[PET-OMAD-S (machine-learned potential)] AlNiPtCo2Si (space group I2_12_12_1, No. 24), -1.5% biaxial strain in the (100) plane (remark: without LO-TO splitting): highest phonon wavenumber at q = 0 (without LO–TO splitting) = 448 cm^-1
[DFT-PBEsol] AlGaPdNi (space group F-43m, No. 216): electrical resistivity at 300 K = 12 μΩ-cm
[PBEsol+U] TbNaO2 (space group I4_1/amd, No. 141), +1% biaxial strain in the (001) plane, other dimensions held: largest local magnetic moment (spin contribution) = 5.889 μ_B
[HSE06+D3(BJ)] Ge3S5Se (space group Cm, No. 8): ΔE_f = -0.4 eV atom⁻¹